| crystal | system | theory | remark | removal energy (at the easiest site found, with any ligands taken from the surface) [eV] |
|---|---|---|---|---|
| Cl-capped Si(100)-(2×1) dimer surface, one Cl per dimer atom, after F substitution of 5.1 Cl per square nanometre | removal of one surface atom as SiF2(g), cell area 1.18 nm² | HSE06//r2SCAN+rVV10 | not checked against measurements; an upper bound | 4.68 |